Formula & Theory & Remark & Electron mean free path in the a direction at 295 K, as the ρλ product over the electron-phonon resistivity [nm] & Electron mean free path λ along c at 295 K, from the ρλ product and the phonon-limited resistivity [nm] & Electron mean free path along [100], weighted by contribution to the current, at 295 K [nm] & Electron mean free path along [001], weighted by contribution to the current, at 295 K [nm] \\
\hline
ThCr2Si2-type ScCo2Si2 & RPBE + Boltzmann transport & the same calculation in r2SCAN missed its lab check & 7.36 & 9.32 & 8.62 & 9.61 \\